Q: What does HSE06 give for brownmillerite In₂Sr₂O₅?
A: The BTE-calculated a-axis lattice thermal conductivity κ_L at T = 300 K at the HSE06 level is 2.16 W/m·K, the HSE06-BTE κ_l ∥ b at 300 K is 2.31 W/m·K, the HSE06 κ_ph(300 K) along the crystallographic c axis from the Peierls–Boltzmann equation is 2.44 W/m·K, the HSE06 BTE mean free path Λ_50 at 50% thermal conductivity accumulation at 300 K is 23.4 nm, the average lattice thermal conductivity without isotope scattering at 300 K from the Boltzmann transport equation using HSE06 is 2.30 W/m·K and the 4-phonon scattering normalised by total scattering for heat-transporting modes at 300 K (phonon Boltzmann equation, HSE06 hybrid DFT) is 9.0 %.

Q: What does Slack's formula on r2SCAN's elastic constants give for IrPTe (Pca21)?
A: The lattice thermal conductivity estimated with the Slack equation at 300 K is 22.3 W/m·K.

Task: estimate the PBEsol result for a (101) slab of Ni₂TcNb₅B₆ (Cm) (treated as non-magnetic).
Answer: E_surf 3.51 J/m^2

Task: estimate the r2SCAN result for ZnGeN₂ (P4̄m2) (temperature: 300).
Answer: c-axis phonon thermal conductivity κ_ph at T = 300 K (Boltzmann transport equation, r²SCAN meta-GGA) 63.50 W/m·K

Task: estimate the r2SCAN result for MgLi₃SbO₅ (P1̄).
Answer: cell volume per atom 9.4 Å³/atom

Q: What does r2SCAN give for V3Zn2N (P4132)?
A: The transport spin polarization (negative if minority spins dominate) is 0.00 %, the ω_p,min over all directions is 1.44 eV, the maximum plasma frequency over all directions is 1.44 eV, the ρλ is 45.2 10⁻¹⁶ Ω m², the ρ_0λ along the optimal transport axis is 45.2 10⁻¹⁶ Ω m² and the worst-axis ρλ product is 45.2 10⁻¹⁶ Ω m².

Q: What does r2SCAN give for a (101̄3) slab of GaCu₂Ca (P6₃/mmc)?
A: The E_surf is 1.06 J/m^2.

Task: estimate the r2SCAN+rVV10 result for Bi₇Te (C2/m).
Answer: theoretical density 9.36 g/cc, ΔE vs. competing phases 30 meV atom⁻¹, cohesive energy 2.55 eV atom⁻¹ and electronic density of states at the Fermi level N(E_F) 0.141 per eV per atom